When Ta₂VMo in P4/mmm, #123 is calculated with r²SCAN, the formation energy from the elements is -0.11 eV/atom.